According to ωB97M-V/SMD//B3LYP-D4 with no outer waters, the aqueous conversion of [Ba(C2H4O7P2)(H2O)4]²⁻ (distorted capped trigonal prismatic, singlet, ligand bound by 3 phosphoryl O, protonated at alcohol O) to [Ba(C2H4O7P2)(H2O)6]²⁻ (dodecahedral, singlet, ligand bound by 2 phosphoryl O, protonated at alcohol O) (balanced by liquid water; ligand, in any protonation state: 1-hydroxyethane-1,1-diphosphonate) (remark: not checked against measurements) has a standard Gibbs energy change at 25 °C of 14.2 kJ/mol.
At the HSE06 on r²SCAN geometries level, an O atom (bonded to 1 In and 2 Ga; 3.79 Å from the defect) at interstitial H (charge +1; as a hydroxyl; nearest metals Ga at 2.3 Å, Ga at 2.5 Å, Ga at 2.5 Å, Ga at 2.9 Å and Zn at 3.0 Å) in amorphous 2:3:1 indium-gallium-zinc oxide (remark: such values missed their lab check; a learned potential made the glass; includes a lasting rearrangement of the glass) shows a quadrupole coupling C_Q of ¹⁷O of 5.01 MHz.
According to ωB97M-V//r²SCAN+rVV10, the reaction Sc(Me2amd)3* + 3 H* (on O) → Sc vacancy holding 3 H + Sc(Me2amd)3(g) (Me2amd = N,N'-dimethylacetamidinate) at a top Sc atom (originally bonded to 5 O) on bare bixbyite Sc2O3(111) (1.67 nm² cell) (remark: not checked against measurements; a state may be metastable) has a desorption energy of the etch product of 3.52 eV.
At the r²SCAN level, Zn substituting for Ga in β-Ga₂O₃ (on the Ga site with 4 O neighbours at a mean 1.84 Å, net spin 1 μB at charge 0 and 0 μB at charge -1, in a metastable form at charge -1) (remark: the host also self-traps holes; from an extrapolated curve; such barriers missed their lab check, and real ones can be far lower) shows a classical capture barrier from the configuration-coordinate curves (hole capture at charge -1) of 0.00 eV and a Marcus capture barrier (hole capture at charge -1) of 0.01 eV.
According to HSE06 (partly with r²SCAN force constants) + T-matrix and Boltzmann transport, Cr substituting for In in zinc-blende InP (neutral, 3 unpaired electrons, 1e20 defects/cm³, 300 K, relaxation-time approximation) (remark: the same calculation in r2SCAN missed its lab check; leaves out scattering by the defect's spin or reorientation; rough, as its electronic state depends on the k-points; rough, as an atom is too loosely held to be harmonic) has a phonon frequency (below which 50% of the heat is carried) of 2.2 THz and a phonon mean free path (below which 50% of the heat is carried) of 40 nm.
According to DD-r²SCAN, Si on the Hf site in zircon-type HfSiO₄ (net spin 1 μB at charge +1 and 0 μB at charge 0) (remark: the same atoms are lower as another defect) has a mass-weighted displacement ΔQ between the charge states (+1/0) of 2.77 amu^½ Å and a largest displacement of an atom between the charge states (+1/0) of 0.15 Å.
According to ωB97X-D3(BJ), the gas-phase abstraction GeCl2 + GeH3 → GeCl + GeH3Cl has a Ge-Cl distance (reacting bond in the first reactant) of 2.17 Å, a Ge-Cl Mayer bond order (reacting bond in the first reactant) of 1.10 and a Hirshfeld charge on the Ge in the first reactant of 0.37 e.
According to HSE, F_S in free-standing monolayer Janus 2H-MoSSe (remark: such sites, shapes and spins missed their lab check) has a distance from the F atom to its nearest neighbour, Mo (charge -1) of 2.16 Å and a Bader charge of the F atom (charge -1) of -0.76 e.